Calculated properties

intermetallic Mg4PtCu (No. 97) / HSE06 / bulk modulus 67 GPa
AgScGeS4 (No. 82), on the lattice of AgAlGeS4 / SOGGA / calculated smallest direct gap 1.795 eV
Pd2Pt2Al (C2/m) / LDA+SOC / density of states within about 0.2 eV of the Fermi level 0.746 states/eV per atom
SrMoAsO6 (No. 149) / HSE06 / calculated band gap 0.00 eV
yttrium scandium carbide Y2Sc6C (No. 225) / PBEsol / phonon-limited resistivity at 300 K 94.5 μΩ cm
intermetallic Mo3Rh2Ni (No. 187) / PBEsol / elastic constant C33 491.4 GPa / elastic constant C44 122.2 GPa / Poisson's ratio (Hill average) 0.348 / longitudinal speed of sound in a polycrystal 6.023 km/s / transverse speed of sound in a polycrystal 2.905 km/s / elastic Debye temperature 404.5 K
lutetium oxide LuO3 (No. 63), +2% biaxial strain in the (001) plane / r2SCAN / density of states within about 0.2 eV of the Fermi level 1.061 states/eV per atom / energy relative to the unstrained cell 4.126 meV/atom / mean in-plane stress, positive in tension 3.042 GPa
SrMgCu2Ge2 (P-3m1), on the lattice of SrMgZn2Ge2 / PBEsol / resistivity times mean free path, ρλ (along c) 18.48 10⁻¹⁶ Ω m²
CSi3 (P-6m2) / r2SCAN / density of states within about 0.2 eV of the Fermi level 0.130 states/eV per atom
intermetallic NbNi (No. 123), on the lattice of VNi / r2SCAN / mean distance to the nearest neighbour 2.498 Å / mean distance from the Nb site to its 12 nearest neighbours 2.540 Å
ordered Ta4Al0.5Ga0.5Ge (No. 89), +1.2% biaxial strain in the (001) plane / TASK / density of states within about 0.4 eV of the Fermi level 0.500 states/eV per atom
CsBrI2 (R-3m) / r2SCAN (remark: without LO-TO splitting) / top optical phonon 134 cm-1